Calculated properties

| crystal | symmetry | system | experiment | functional | remark | result |
|---|---|---|---|---|---|---|
| Ag₃NbTe₄ | P4̄3m, cubic | - | - | HSE | - | calculated band gap 1.64 eV |
| 32-nm-thick silicon film containing 6×10²⁰ phosphorus atoms/cm³ on a wafer with 3×10¹⁷ boron atoms/cm³ after heat treatment at 1220 °C for 0.005 seconds | - | - | - | r2SCAN solubility by mass action in a pair-diffusion simulation | - | active dopant at the surface 30.6 10¹⁹ cm⁻³ |
| ErPt₂Si₂ | I4/mmm, tetragonal | - | - | r²SCAN | - | energy of formation -1.08 eV per atom |
| CaZn2 | Imma | - | formation enthalpy -22.5 kcal/mol (298 K) | r²SCAN | - | energy of formation -0.33 eV per atom |
| NpSn₂Ge | P4/mmm, tetragonal | - | - | r²SCAN | - | energy of formation -0.32 eV per atom |
| TlCu₃S₂ | P3̄m1, trigonal | - | - | r2SCAN+rVV10 | - | net moment 0.00 μB per atom |
| Lu₂Cu₂In | P4/mbm, tetragonal | - | - | r²SCAN | - | calculated band gap 0.00 eV |
| K2Cd2O3 | P21/c | - | - | HSE | - | calculated band gap 1.96 eV |
| VFeP₂ | P6₃/mmc, hexagonal | - | - | r²SCAN | the magnetic order is undecided | largest atomic moment 1.95 μB; magnetisation 0.00 T; size of the spin polarisation at Fermi level 0.0 %; lead of parallel spins over the best other order -2 meV per magnetic atom |
| ThRu₂B₂ | Fddd, orthorhombic | (111) surface | - | RPBE | on (111), nearest to B and Ru | barrier to splitting gaseous N2 in RPBE 0.58 eV; barrier to splitting adsorbed N2 in RPBE 1.17 eV; transition-state energy for splitting N2 in RPBE 0.58 eV; energy of N2's fragments side by side in RPBE -0.73 eV |
| Pd-on-Pt(111) slab (strain +1.5%, temperature 180 °C) | - | - | - | RPBE harmonic vibrations | - | M-CO stretch of atop CO 445 cm⁻¹ |
| TlCdCl₃ | Pnma, orthorhombic | - | - | HSE | - | calculated band gap 4.01 eV |